Simulation summary

Within r²SCAN+D3(BJ), HfTeSe in C2/m ((100) plane strained biaxially by +1.5%) is found to have a largest Te–ligand distance in the first coordination shell of 2.903 Å and a perpendicular strain ε⊥ along the (100) normal of -0.709 %. Mg₃Te₂S in Cc (pressure: 0.5 GPa) was studied in r2SCAN, where its largest Te–ligand distance in the first coordination shell equals 2.798 Å and its relative volume variation equals -1.115 %. Sr₅Se₄Te in Immm ([001] axis strained uniaxially by +2.4%) was studied in r2SCAN, where its largest Te–ligand distance in the first coordination shell equals 3.319 Å and its average lateral strain equals -0.601 %. Within r2SCAN, BeCdSeTe in Pmm2 ([001] axis strained uniaxially by +1%) is found to have a largest Te–ligand distance in the first coordination shell of 2.468 Å and an average lateral strain of -0.374 %. Ca₄SeTe₃ in Cmmm ([010] axis strained uniaxially by +1.5%) was studied in r2SCAN, where its largest Te–ligand distance in the first coordination shell equals 3.252 Å and its average lateral strain equals -0.213 %. HfTiSe₂Te₂ in Pm ((100) plane strained biaxially by +1%) was studied in r²SCAN+D3(BJ), where its largest Te–ligand distance in the first coordination shell equals 2.885 Å and its perpendicular strain ε⊥ along the (100) normal equals -0.574 %. Within HSE06, Be₂Hg₄TeSe₅ in Cm ((001) plane strained biaxially by -1.5%) is found to have a largest Te–ligand distance in the first coordination shell of 2.761 Å and a perpendicular strain ε⊥ along the (001) normal of 0.987 %. V₂MoTe₆ in C2/m ([010] axis strained uniaxially by -2.25%) was studied in r²SCAN+D3(BJ), where its largest Te–ligand distance in the first coordination shell equals 2.839 Å and its average lateral strain equals 0.570 %. Within r2SCAN, Mg₂CdZnTe₄ in Cm ([010] axis strained uniaxially by +1.5%) is found to have a largest Te–ligand distance in the first coordination shell of 2.840 Å and an average lateral strain of -0.483 %. Within r²SCAN+rVV10, Si₂Te in Cmcm (pressure: 2 GPa) is found to have a largest Te–ligand distance in the first coordination shell of 2.515 Å and a relative volume variation of -4.663 %. Within HSE06, Cd₃STe₂ in Imm2 ((001) plane strained biaxially by -3%) is found to have a largest Te–ligand distance in the first coordination shell of 2.822 Å and a perpendicular strain ε⊥ along the (001) normal of 3.965 %. Within r²SCAN+rVV10, Sn₂PbGeSe₂Te₂ in Pm ((001) plane strained biaxially by -1.6%) is found to have a largest Te–ligand distance in the first coordination shell of 3.655 Å and a perpendicular strain ε⊥ along the (001) normal of 0.601 %. Hg₂Zn₃S₂Te₃ in Imm2 ([100] axis strained uniaxially by -2%) was studied in r2SCAN, where its largest Te–ligand distance in the first coordination shell equals 2.798 Å and its average lateral strain equals 0.617 %. Within r2SCAN, Ba₄SeTe₃ in Cmmm ((001) plane strained biaxially by +0.8%) is found to have a largest Te–ligand distance in the first coordination shell of 3.576 Å and a perpendicular strain ε⊥ along the (001) normal of -0.573 %. BeMg3SeTeS2 in Cm (+1.6% uniaxial strain along [010]) was studied in r2SCAN, where its largest Te–ligand distance in the first coordination shell equals 2.790 Å and its average lateral strain equals -0.524 %. Within r2SCAN, Au₂Ga₂Te₃Se in C2 ((001) plane strained biaxially by -3.6%) is found to have a largest Te–ligand distance in the first coordination shell of 2.730 Å and a perpendicular strain ε⊥ along the (001) normal of 3.911 %.